Simulation summary

A carbon interstitial (C_i) in alpha-Al2O3 in R-3c (net spin 1 μB at charge -1 and 0 μB at charge -2) was studied in HISS (remark: such barriers missed their lab check, and real ones can be far lower), where its ΔEb for electron capture, q = -1 (classical, from potential energy curves along the configuration coordinate) equals 0.20 eV, its Marcus barrier height for electron trapping at the defect with charge -1 equals 0.21 eV and its Eb (Marcus), hole capture, q = -2 equals 2.10 eV. Within r2SCAN+rVV10, MoO2Cl2 adsorbed on (0001) face of 4H-SiC with a single hydrogen atom on every outermost silicon (0.98 nm² cell) (remark: not checked against measurements; on the hexagonally stacked one of this polytype's two terraces) is found to have a ΔE_ads for the molecularly adsorbed state (negative = stable) of -0.29 eV. the SiClF* ⟶ SiF* + Cl* dissociation on the mixed Ru/Si-terminated (110) facet of RuSi (CsCl type) was studied in harmonic transition-state theory on rev-vdW-DF2 (remark: this method missed its lab check on barriers), where its log10(kf/s⁻¹) at 200 °C equals 6.2, its log10(kf/s⁻¹) at 300 °C equals 7.3, its log10(kf/s⁻¹) at 400 °C equals 8.1 and its log10 of the reverse rate constant in s⁻¹ at 300 °C, per site at unit coverages equals 11.1. An O atom (bonded to 1 In and 2 Ga; 2.95 Å from the defect) at interstitial H (charge -1; as H on metal; nearest metals In at 2.0 Å, In at 2.0 Å, In at 2.3 Å, Zn at 3.0 Å and Zn at 3.0 Å) in amorphous oxide with a metal composition of In:Ga:Zn = 4:2:3 was studied in HSE06 on r2SCAN geometries (remark: such values missed their lab check; a learned potential made the glass; usually not the lowest form at this charge; includes a lasting rearrangement of the glass), where its NQCC C_Q for ¹⁷O equals 5.34 MHz. Within RPBE//r2SCAN+rVV10, the reaction N-H* + AlMe2(OiPr) → N-AlMe(OiPr)* + CH4 (first ligand exchange) on NH2-terminated α-cristobalite SiO2(101) surface (4.9 groups per nm²) (1.63 nm² cell) (remark: r2SCAN+rVV10 missed its lab check on barriers; the surface is metastable, as it has a lower form) is found to have an Ea (relative to the adsorbed state) of 1.48 eV, a saddle-point energy relative to the separated reactants of 1.01 eV and an Ea,rev (from adsorbed products) of 2.22 eV. Within r2SCAN+rVV10, Sr-doped polar orthorhombic ZrO2 (Pca2₁) with Sr on 3.12% of cation sites and charge-compensating vacancies on 1.56% of O sites ((001) film at -3% biaxial strain, one quasi-random Zr31SrO63 cell, uniform polarization reversal through the tetragonal structure) is found to have an average anion displacement during polarization switching, measured against the cations of 0.554 Å and an effective charge of an anion over its travel of -2.08 e. Within ωB97M-V//ωB97X-D3(BJ), the gas-phase dissociation MoCpMe(CO)3⁺ → MoMe(CO)3⁺ + Cp (remark: not checked against measurements) is found to have a dissociation energy (T = 0 K) of 4.14 eV. The reaction AlMe2(OiPr) → C5H12AlO* + H* (by C-H scission; AlMe2(OiPr) = isopropoxodimethylaluminium) at a full inhibitor layer of butanethiol (bound by BuSH → C4H9S* + ½ H2; 6.1 per nm²) on clean Cu(111) surface (1.48 nm² cell, gas at 10 Pa) was studied in transition-state theory on r2SCAN+rVV10 (remark: not checked against measurements; a surface atom is drawn up, over an unknown barrier; from a constrained structure, not a true saddle; the final products' energy is unknown; with estimated vibrations), where its base-10 logarithm of the per-site net rate in s⁻¹ at 150 °C, assuming no competing reactions equals -33.4, its base-10 logarithm of the per-site net rate in s⁻¹ at 250 °C, assuming no competing reactions equals -27.3 and its base-10 logarithm of the per-site net rate in s⁻¹ at 350 °C, assuming no competing reactions equals -23.2. The hydrogen–nitrogen complex (H_i–N_i) in monoclinic HfO2 (net spin 0 μB at charge +2 and 1 μB at charge +1, in a metastable form at charge +1) was studied in r2SCAN (remark: a lower electronic state was found; one charge is never the lowest (negative U); one vibration describes it poorly; from an extrapolated curve; such barriers missed their lab check, and real ones can be far lower), where its ΔEb for electron capture, q = +2 (classical, from potential energy curves along the configuration coordinate) equals 0.19 eV. Within a collision-limit estimate on PBE0-D3(BJ), the gas-phase reaction SiCl3(acac) → SiCl2(acac) + Cl (acac: acetylacetonato) (remark: not checked against measurements) is found to have an upper-limit estimate of log10(k∞ / s⁻¹) at T = 200 °C of -13.7, an upper-limit estimate of log10(k∞ / s⁻¹) at T = 300 °C of -8.3 and an upper-limit estimate of log10(k∞ / s⁻¹) at T = 400 °C of -4.6. Within scalar-relativistic ωB97M-V, an isolated Pt⁰–Bi⁰ atom pair (lowest electronic state found, head-on collision, by centre-of-mass energy) (remark: not checked against measurements) is found to have a classical turning point at 300 eV of 1.064 Å, a classical turning point at 1000 eV of 0.807 Å and a classical turning point at 3000 eV of 0.605 Å. Within scalar-relativistic PBE0, an isolated O⁰–Cs⁰ atom pair (lowest electronic state found, relative to the separate atoms) (remark: not checked against measurements) is found to have an interaction energy at a separation of 1.1 Å of 41.41 eV, an interaction energy at a separation of 1.2 Å of 23.61 eV, an interaction energy at a separation of 1.3 Å of 12.91 eV, an interaction energy at a separation of 1.4 Å of 6.543 eV, an interaction energy at a separation of 1.5 Å of 2.754 eV and an interaction energy at a separation of 1.6 Å of 0.475 eV.